compound, space group, system, method, remark, result
SnAuSb, "P2_13, no. 198", "(0 0 1) surface, film thickness 10.0 Å", HSE06, doubtful: it includes the strain energy of another functional's geometry, surface energy per unit area 0.39 J/m^2
cubic Laves phase Co2Ti, -, "Cd substituting for Ti (CdTi), site fraction 1/8", r²SCAN, -, energy of substitution 1.62 eV